r²SCAN with spin-orbit coupling in second variation predicts that FeCoP (P4/nmm) has a r2SCAN orbital moment on the atom with the largest magnetic moment of 0.043 μ_B. r²SCAN with spin-orbit coupling in second variation predicts that rutile MnF2 (P42/mnm) has a r2SCAN orbital moment on the atom with the largest magnetic moment of 0.000 μ_B. r²SCAN with spin-orbit coupling in second variation predicts that OsSBr<sub>9</sub> (R3) has a r2SCAN orbital moment on the atom with the largest magnetic moment of 0.015 μ_B. r²SCAN with spin-orbit coupling in second variation predicts that KAu<sub>2</sub>CrF<sub>6</sub> (P-31m) has a r2SCAN orbital moment on the atom with the largest magnetic moment of -0.027 μ_B. r²SCAN with spin-orbit coupling in second variation gives BaMgMnBi2 (P4/nmm) a r2SCAN orbital moment on the atom with the largest magnetic moment of 0.067 μ_B. r²SCAN with spin-orbit coupling in second variation predicts that Heusler Ir2MnAl (Fm-3m) has a r2SCAN orbital moment on the atom with the largest magnetic moment of 0.051 μ_B. r²SCAN with spin-orbit coupling in second variation predicts that Rb<sub>2</sub>LiCrBr<sub>6</sub> (P-3m1) has a r2SCAN orbital moment on the atom with the largest magnetic moment of 0.015 μ_B. r²SCAN with spin-orbit coupling in second variation predicts that Rb<sub>2</sub>MnBr<sub>6</sub> (Fm-3m) has a r2SCAN orbital moment on the atom with the largest magnetic moment of 0.043 μ_B. r²SCAN with spin-orbit coupling in second variation gives Ta<sub>2</sub>Co<sub>5</sub>Ir (P4/mmm) a r2SCAN orbital moment on the atom with the largest magnetic moment of 0.060 μ_B. r²SCAN with spin-orbit coupling in second variation gives NaMnWCl6 (R3) a r2SCAN orbital moment on the atom with the largest magnetic moment of 0.004 μ_B. r²SCAN with spin-orbit coupling in second variation predicts that Rb<sub>2</sub>MnAs<sub>2</sub> (Ibam) has a r2SCAN orbital moment on the atom with the largest magnetic moment of 0.017 μ_B. r²SCAN with spin-orbit coupling in second variation predicts that Rb<sub>3</sub>CrF<sub>6</sub> (Fm-3m) has a r2SCAN orbital moment on the atom with the largest magnetic moment of -0.026 μ_B.